Computed values

According to r2SCAN+rVV10, hexafluoroacetylacetone (enol) adsorbed on Si(100)-(2×1), with one NH2 and one H on each dimer, and every NH2 on the same side of the row (molecular adsorption, coverage 0.85 nm⁻²) (remark: at best metastable, as a reacted form is lower in r2SCAN+rVV10) has a deformation energy of the surface of 0.05 eV, a deformation energy of the adsorbate of 0.05 eV, an interaction energy of the deformed adsorbate and surface of -0.72 eV and a nonlocal dispersion term of the adsorption energy of -0.34 eV.